- Sr4RhAg in C2/c: HSE06 hybrid DFT DOS within ~0.4 eV of E_F 0.501 states/eV per atom
- SrPt3Si2 in P6/mmm: v2-sregTM DOS within ~0.4 eV of E_F 0.482 states/eV per atom
- ZrInSn in Cmcm: HSE06 hybrid DFT DOS within ~0.4 eV of E_F 0.411 states/eV per atom
- CoPdNi6 in Cmmm, substitutional Au on the Ni site (site 3 of 3), 1 out of 24: r2SCAN+rVV10 DOS within ~0.4 eV of E_F 0.982 states/eV per atom, spin polarisation of the electronic states near the Fermi level -71.05 %, M_tot per cell 26.14 Bohr magnetons, maximum site-projected spin moment 2.013 Bohr magnetons
- BaSr3Cu2 in C2/m: DFT-LDA DOS within ~0.4 eV of E_F 0.706 states/eV per atom
- Ca2Ni2Zn in Immm: HISS DOS within ~0.4 eV of E_F 0.339 states/eV per atom
- ScCu9In2 in C2/m, neutral missing Cu atom (site 3 of 3), 36-atom supercell: HSE06 hybrid DFT DOS within ~0.4 eV of E_F 0.390 states/eV per atom
- VNbO4 in P-6m2, neutral Nb antisite on the vanadium site, 24-atom supercell: EV93 DOS within ~0.4 eV of E_F 0.487 states/eV per atom, spin polarisation of the electronic states near the Fermi level -14.79 %, M_tot per cell 3.333 Bohr magnetons, maximum site-projected spin moment 0.958 Bohr magnetons